Simulation summary

Ag₆SnTe₄ [Fmm2] | r2SCAN+rVV10 | vibrational free energy at 50 K: 12 meV/atom | vibrational free energy at 100 K: 1 meV/atom | vibrational free energy at 200 K: -35 meV/atom | vibrational free energy at 298 K: -84 meV/atom | vibrational free energy at 600 K: -279 meV/atom | vibrational free energy at 1000 K: -597 meV/atom
ScSnF₇ [P2₁/c] | r2SCAN | vibrational free energy at 50 K: 55 meV/atom | vibrational free energy at 100 K: 53 meV/atom | vibrational free energy at 200 K: 42 meV/atom | vibrational free energy at 298 K: 23 meV/atom | vibrational free energy at 600 K: -75 meV/atom | vibrational free energy at 1000 K: -262 meV/atom
Mn₄Al₁₁ [P1̄] | r2SCAN | vibrational free energy at 50 K: 48 meV/atom | vibrational free energy at 100 K: 47 meV/atom | vibrational free energy at 200 K: 37 meV/atom | vibrational free energy at 298 K: 18 meV/atom | vibrational free energy at 600 K: -81 meV/atom | vibrational free energy at 1000 K: -271 meV/atom
Gd₂HfO₅ [C2/c] | r2SCAN | vibrational free energy at 50 K: 56 meV/atom | vibrational free energy at 100 K: 54 meV/atom | vibrational free energy at 200 K: 41 meV/atom | vibrational free energy at 298 K: 21 meV/atom | vibrational free energy at 600 K: -80 meV/atom | vibrational free energy at 1000 K: -270 meV/atom
Fe12CoGe3 [Pm-3m] | r2SCAN | vibrational free energy at 50 K: 36 meV/atom | vibrational free energy at 100 K: 34 meV/atom | vibrational free energy at 200 K: 18 meV/atom | vibrational free energy at 298 K: -7 meV/atom | vibrational free energy at 600 K: -128 meV/atom | vibrational free energy at 1000 K: -347 meV/atom
Y₂MgTe₄ [Fd3̄m] | r2SCAN+rVV10 | vibrational free energy at 50 K: 22 meV/atom | vibrational free energy at 100 K: 15 meV/atom | vibrational free energy at 200 K: -12 meV/atom | vibrational free energy at 298 K: -50 meV/atom | vibrational free energy at 600 K: -212 meV/atom | vibrational free energy at 1000 K: -486 meV/atom
EuOF [R-3m] | r2SCAN | vibrational free energy at 50 K: 49 meV/atom | vibrational free energy at 100 K: 48 meV/atom | vibrational free energy at 200 K: 36 meV/atom | vibrational free energy at 298 K: 16 meV/atom | vibrational free energy at 600 K: -86 meV/atom | vibrational free energy at 1000 K: -279 meV/atom
NaZnSiO₃(OH) [P2₁2₁2₁] | r2SCAN | vibrational free energy at 50 K: 104 meV/atom | vibrational free energy at 100 K: 103 meV/atom | vibrational free energy at 200 K: 94 meV/atom | vibrational free energy at 298 K: 79 meV/atom | vibrational free energy at 600 K: 1 meV/atom | vibrational free energy at 1000 K: -151 meV/atom
S [P3₂21] | r2SCAN+rVV10 | vibrational free energy at 50 K: 43 meV/atom | vibrational free energy at 100 K: 38 meV/atom | vibrational free energy at 200 K: 20 meV/atom | vibrational free energy at 298 K: -8 meV/atom | vibrational free energy at 600 K: -133 meV/atom | vibrational free energy at 1000 K: -357 meV/atom
Cs₂KRhF₆ [Fm3̄m] | r2SCAN | vibrational free energy at 50 K: 39 meV/atom | vibrational free energy at 100 K: 34 meV/atom | vibrational free energy at 200 K: 14 meV/atom | vibrational free energy at 298 K: -15 meV/atom | vibrational free energy at 600 K: -147 meV/atom | vibrational free energy at 1000 K: -380 meV/atom
ErSeI [Pmmn] | r2SCAN+rVV10 | vibrational free energy at 50 K: 19 meV/atom | vibrational free energy at 100 K: 11 meV/atom | vibrational free energy at 200 K: -19 meV/atom | vibrational free energy at 298 K: -60 meV/atom | vibrational free energy at 600 K: -230 meV/atom | vibrational free energy at 1000 K: -517 meV/atom
PdPtF₆ [R3̄] | r2SCAN | vibrational free energy at 50 K: 54 meV/atom | vibrational free energy at 100 K: 52 meV/atom | vibrational free energy at 200 K: 39 meV/atom | vibrational free energy at 298 K: 18 meV/atom | vibrational free energy at 600 K: -85 meV/atom | vibrational free energy at 1000 K: -279 meV/atom
DyPtAs [P6₃/mmc] | r2SCAN | vibrational free energy at 50 K: 21 meV/atom | vibrational free energy at 100 K: 14 meV/atom | vibrational free energy at 200 K: -13 meV/atom | vibrational free energy at 298 K: -51 meV/atom | vibrational free energy at 600 K: -214 meV/atom | vibrational free energy at 1000 K: -489 meV/atom
VSb₃(PO₄)₆ [P1] | r2SCAN+U | vibrational free energy at 50 K: 95 meV/atom | vibrational free energy at 100 K: 94 meV/atom | vibrational free energy at 200 K: 87 meV/atom | vibrational free energy at 298 K: 74 meV/atom | vibrational free energy at 600 K: 4 meV/atom | vibrational free energy at 1000 K: -139 meV/atom
tau-boride Hf₃Ni₂₀B₆ | r2SCAN | vibrational free energy at 50 K: 49 meV/atom | vibrational free energy at 100 K: 47 meV/atom | vibrational free energy at 200 K: 35 meV/atom | vibrational free energy at 298 K: 14 meV/atom | vibrational free energy at 600 K: -90 meV/atom | vibrational free energy at 1000 K: -285 meV/atom
pyrite-type AuSb₂ | r2SCAN | vibrational free energy at 50 K: 18 meV/atom | vibrational free energy at 100 K: 11 meV/atom | vibrational free energy at 200 K: -18 meV/atom | vibrational free energy at 298 K: -58 meV/atom | vibrational free energy at 600 K: -227 meV/atom | vibrational free energy at 1000 K: -511 meV/atom
CrPSe3S [C2/m] | r2SCAN+rVV10 | vibrational free energy at 50 K: 40 meV/atom | vibrational free energy at 100 K: 36 meV/atom | vibrational free energy at 200 K: 19 meV/atom | vibrational free energy at 298 K: -7 meV/atom | vibrational free energy at 600 K: -130 meV/atom | vibrational free energy at 1000 K: -352 meV/atom
Sr₂ZnBiSb [Cmc2₁] | r2SCAN+rVV10 | vibrational free energy at 50 K: 17 meV/atom | vibrational free energy at 100 K: 10 meV/atom | vibrational free energy at 200 K: -20 meV/atom | vibrational free energy at 298 K: -62 meV/atom | vibrational free energy at 600 K: -235 meV/atom | vibrational free energy at 1000 K: -525 meV/atom
BaNdGaO₄ [P2₁2₁2₁] | r2SCAN | vibrational free energy at 50 K: 53 meV/atom | vibrational free energy at 100 K: 51 meV/atom | vibrational free energy at 200 K: 38 meV/atom | vibrational free energy at 298 K: 17 meV/atom | vibrational free energy at 600 K: -88 meV/atom | vibrational free energy at 1000 K: -283 meV/atom
CuCrHfS₄ [Imma] | r2SCAN | vibrational free energy at 50 K: 41 meV/atom | vibrational free energy at 100 K: 38 meV/atom | vibrational free energy at 200 K: 23 meV/atom | vibrational free energy at 298 K: -2 meV/atom | vibrational free energy at 600 K: -119 meV/atom | vibrational free energy at 1000 K: -332 meV/atom
Ba₂GaSbO₆ [Fm3̄m] | r2SCAN | vibrational free energy at 50 K: 56 meV/atom | vibrational free energy at 100 K: 54 meV/atom | vibrational free energy at 200 K: 44 meV/atom | vibrational free energy at 298 K: 25 meV/atom | vibrational free energy at 600 K: -72 meV/atom | vibrational free energy at 1000 K: -256 meV/atom
SrSnF6 [R-3] | r2SCAN | vibrational free energy at 50 K: 46 meV/atom | vibrational free energy at 100 K: 41 meV/atom | vibrational free energy at 200 K: 24 meV/atom | vibrational free energy at 298 K: -3 meV/atom | vibrational free energy at 600 K: -126 meV/atom | vibrational free energy at 1000 K: -346 meV/atom
CdZn3Se4 [P-4m2] | r2SCAN+rVV10 | vibrational free energy at 50 K: 26 meV/atom | vibrational free energy at 100 K: 21 meV/atom | vibrational free energy at 200 K: -2 meV/atom | vibrational free energy at 298 K: -35 meV/atom | vibrational free energy at 600 K: -183 meV/atom | vibrational free energy at 1000 K: -438 meV/atom
Zn₃GaCr₈S₁₆ [R3m] | r2SCAN | vibrational free energy at 50 K: 46 meV/atom | vibrational free energy at 100 K: 44 meV/atom | vibrational free energy at 200 K: 33 meV/atom | vibrational free energy at 298 K: 12 meV/atom | vibrational free energy at 600 K: -92 meV/atom | vibrational free energy at 1000 K: -288 meV/atom
LaGeSbO₆ [P312] | r2SCAN | vibrational free energy at 50 K: 70 meV/atom | vibrational free energy at 100 K: 69 meV/atom | vibrational free energy at 200 K: 60 meV/atom | vibrational free energy at 298 K: 44 meV/atom | vibrational free energy at 600 K: -39 meV/atom | vibrational free energy at 1000 K: -204 meV/atom
Ba₃Se₂S [P3̄m1] | r2SCAN+rVV10 | vibrational free energy at 50 K: 19 meV/atom | vibrational free energy at 100 K: 13 meV/atom | vibrational free energy at 200 K: -15 meV/atom | vibrational free energy at 298 K: -54 meV/atom | vibrational free energy at 600 K: -218 meV/atom | vibrational free energy at 1000 K: -497 meV/atom
MgMnO₂ [R3̄m] | r2SCAN+U | vibrational free energy at 50 K: 61 meV/atom | vibrational free energy at 100 K: 60 meV/atom | vibrational free energy at 200 K: 53 meV/atom | vibrational free energy at 298 K: 38 meV/atom | vibrational free energy at 600 K: -45 meV/atom | vibrational free energy at 1000 K: -212 meV/atom
ZrNBr [R3̄m] | r2SCAN+rVV10 | vibrational free energy at 50 K: 55 meV/atom | vibrational free energy at 100 K: 52 meV/atom | vibrational free energy at 200 K: 39 meV/atom | vibrational free energy at 298 K: 18 meV/atom | vibrational free energy at 600 K: -86 meV/atom | vibrational free energy at 1000 K: -280 meV/atom
Al₂SbAs [P4̄m2] | r2SCAN+rVV10 | vibrational free energy at 50 K: 40 meV/atom | vibrational free energy at 100 K: 37 meV/atom | vibrational free energy at 200 K: 20 meV/atom | vibrational free energy at 298 K: -6 meV/atom | vibrational free energy at 600 K: -127 meV/atom | vibrational free energy at 1000 K: -345 meV/atom
Dy₅Ni₂Sb [I4/mcm] | r2SCAN | vibrational free energy at 50 K: 17 meV/atom | vibrational free energy at 100 K: 9 meV/atom | vibrational free energy at 200 K: -22 meV/atom | vibrational free energy at 298 K: -64 meV/atom | vibrational free energy at 600 K: -239 meV/atom | vibrational free energy at 1000 K: -531 meV/atom
A15 Mo₃Al | r2SCAN | vibrational free energy at 50 K: 43 meV/atom | vibrational free energy at 100 K: 41 meV/atom | vibrational free energy at 200 K: 30 meV/atom | vibrational free energy at 298 K: 8 meV/atom | vibrational free energy at 600 K: -98 meV/atom | vibrational free energy at 1000 K: -299 meV/atom
PrZnSbO [P4/nmm] | r2SCAN | vibrational free energy at 50 K: 33 meV/atom | vibrational free energy at 100 K: 28 meV/atom | vibrational free energy at 200 K: 7 meV/atom | vibrational free energy at 298 K: -24 meV/atom | vibrational free energy at 600 K: -163 meV/atom | vibrational free energy at 1000 K: -405 meV/atom